DFT results

When gaseous Ta(NEt)H3 (name: (ethylimido)trihydridotantalum) is calculated with ωB97X-D3(BJ), the zero point energy (ZPE) is 2.477 eV.
When the (P_Si–Hᵢ) defect complex in 4H-SiC (space group #186) (quasi-cubic (k) Si site, total magnetic moment 0 μB for q = +2 and 1 μB for q = +1, metastable configuration for q = +1) is calculated with r²SCAN + one-dimensional multiphonon theory with HSE06 coupling (remark: one charge is never the lowest (negative U); it has rearranged away from the named sites; the pair isn't bound at some charges; one vibration describes it poorly; such values missed their lab check badly, and real capture can be far faster), the direct multiphonon hole capture cross-section at 300 K, charge state +1 is 2.9e-24 cm².
When the reaction Al-O + H2 → Al-H + H-O of one molecule with one Al-O bond in Al₂O₃ glass (at one 1.83 Å bond picked for a low transition state and for a low product, with the attacked Al bonded to 5 O, and the leaving O to 3 Al at angles of 118° and 148° to the bond, at the transition state) is calculated with r²SCAN+rVV10 (remark: a learned potential made the glass; other bonds change too), the imag. freq. (rest of host fixed) is 326 1/cm, the distance between the attacked Al and the leaving O is 3.03 angstrom, the distance of the molecule's attacking hydrogen atom from the attacked aluminum atom is 1.73 angstrom, the attacking hydrogen–transferred hydrogen separation is 0.94 angstrom and the distance of the transferred hydrogen atom from the leaving oxygen atom is 1.30 angstrom.
When the reaction Rh(cod)(Cp)* → Rh(cod)* + (Cp)* on Rh(111) precovered with 10.2 H per nm² (1.57 nm² cell, cod: 1,5-cyclooctadiene) is calculated with optB88-vdW//rev-vdW-DF2 (remark: the same calculation in rev-vdW-DF2 missed its lab check on clean surfaces' barriers; the saddle is mainly another motion than the bond's breaking), the forward barrier Ea,fwd, referenced to the adsorbed reactant is 0.68 eV.
When the gas-phase dissociation AsHMe2 → AsHMe + CH3 is calculated with ωB97M-V//ωB97X-D3(BJ) (remark: not checked against measurements), the bond dissociation energy (BDE) at 0 K is 2.70 eV.
When an O atom (bonded to 1 In, 1 Ga and 2 Zn; 3.28 Å from the defect) at an O vacancy (charge 0; the missing O was bonded to 3 In; nearest metals In at 1.7 Å, In at 2.0 Å, In at 2.6 Å, Zn at 3.3 Å and In at 3.6 Å) in amorphous In-Ga-Zn oxide (In:Ga:Zn = 3:1:1) is calculated with LAK on r²SCAN geometries (remark: such values missed their lab check; a learned potential made the glass), the nuclear quadrupole coupling constant C_Q of ¹⁷O is -2.87 MHz.
We ran scalar-relativistic r²SCAN on an isolated pair of neutral Sn and Re atoms (lowest electronic state found, spin-unrestricted) (remark: spin-contaminated, so the true ground state's may differ) and found that its twice the total spin projection (2S_z) at 0.45 Å is 1, its twice the total spin projection (2S_z) at 1.5 Å is 1, its twice the total spin projection (2S_z) at 2.2 Å is 3 and its twice the total spin projection (2S_z) at 2.4 Å is 3.
When the removal of one surface atom as SiF3(g) on Si₀.₅Ge₀.₅(100)(2×1) with one Cl per dimer atom, after Cl-to-F exchange of 6.5 Cl/nm² (surface unit cell of 1.23 nm²) is calculated with HSE06//r²SCAN+rVV10 (remark: not checked against measurements; a rebuilt layer, which a real surface needn't reach; an upper bound; one random arrangement of the alloy), the minimum removal energy over the sites sampled, any ligands coming from the surface is 2.84 eV.
We ran r²SCAN with spin–orbit coupling on tetragonal PdSe (space group #84) (at the r2SCAN equilibrium geometry) (remark: its Fermi surface is small, so slight doping could change this greatly; it has a gap, or nearly one, in some functional, so may be no metal) and found that its average Fermi velocity is 2.46 ×10⁵ m/s.
When the reaction Zn(C2H5)2(g) → ZnC2H5* + C2H5* (dissociative adsorption; ZnC2H5 goes to the N atom and C2H5 to the Ga atom) at two top atoms that surface each other across a trough (bare Ga and bare N) on clean (10-10)-oriented GaN surface (surface cell area 1.32 nm²) is calculated with HSE06-D3(BJ)//r²SCAN+rVV10 (remark: not checked against measurements), the energy of reaction, from isolated reactants to product is -2.36 eV.
We ran r²SCAN ΔSCF on r²SCAN+rVV10 geometries on a surface O atom (bonded to 2 Zn, and to In of the adsorbate; 0.2 Å above the adsorbate-free surface's top heavy atom) beside the adsorbed product of the step O-InMe2* + H2O → O-InMe(OH)* + CH4 (earlier: InMe3 binds at O-H and loses Me as CH4) on hydroxylated (0001) surface of wurtzite ZnO with 5.6 bridging OH groups per nm² (adsorption density 0.92 nm⁻²) (remark: its lab check passed, but had no case like this; the slab has an unscreened polarization field; the product may have lower forms) and found that its relaxation contribution to the O 1s chemical shift with respect to the substrate peak is -0.02 eV.
When a Nb atom (bonded to 5 N) of gaseous pentakis(dimethylamido)niobium (Nb(NMe2)5) (gas phase, single molecule) is calculated with r²SCAN+rVV10, the minimum Nb–N bond length is 1.99 angstrom and the length of the longest niobium–nitrogen bond is 2.05 angstrom.